- PbZnS$_{2}$ in P3m1, No. 156: rev-vdW-DF2 ρ$_{calc}$ 5.371 g/cm3, nearest-neighbor distance averaged over all atoms 2.462 Å, lattice parameter along the a axis 3.904 Å, unit-cell edge length c 7.888 Å, first-shell ⟨d⟩ at the S site 2.517 Å